Simulation summary

DFT (LDA) gives Ge2SbGaTe5 (P3m1, no. 156) ((0001) biaxial strain, ε = -0.5%) an electronic density of states near the Fermi level (within about 0.2 eV) of 0.305 states/eV per atom, an elastic strain energy of 0.350 meV/atom and an average in-plane normal stress (+ tensile, − compressive) of -0.362 GPa.

LDA (VWN) predicts that TiTaSiGe (Pmmm) (-3% biaxial strain in the (010) plane) has an electronic density of states near the Fermi level (within about 0.2 eV) of 0.447 states/eV per atom.

DFT (LDA) gives HfZrS3O (Amm2, no. 38) an electronic density of states near the Fermi level (within about 0.2 eV) of 0.048 states/eV per atom.

DFT-PBE predicts that ordered Li2Sn0.5Si0.5P2 (Amm2, no. 38) (at 6 gigapascals) has an electronic density of states near the Fermi level (within about 0.2 eV) of 0.190 states/eV per atom.